First-principles data

WRhPt intermetallic (space group I4mm); r²SCAN; volume 14.9 Å³/atom
Cs2TlMnCl6 (cesium thallium manganese chloride), (110)-cut slab, about 8 Å thick (on the ordered crystal's own axes), with I for the outermost Cl; r²SCAN; density of states within about 0.2 eV of the Fermi level 0.219 states/eV per atom; spin polarisation near the Fermi level 27.61 %; largest spin moment on one atom 4.272 μB